Computed values

RPBE predicts that a (010)-oriented surface of ordered NiSi$_{0.5}$Ge$_{0.5}$ in No. 26 (17.3 Å film) has a work function of 4.2 eV.
PBE+D3(BJ) gives a (010)-oriented surface of GaAl$_{3}$As$_{3}$Sb in No. 8 (8.1 Å film) an electron affinity of 4.0 eV.
DFT-PBEsol predicts that HfZrO4 in Cmmm has a calculated band gap of 3.7 eV.
DFT-PBE gives a (110)-oriented surface of YIrC$_{2}$ in No. 38 (8.5 Å film) a mean distance to the nearest neighbour of 1.820 Å, a distance between the film's outermost nuclei of 7.423 Å and a shortest distance between two atoms of 1.331 Å.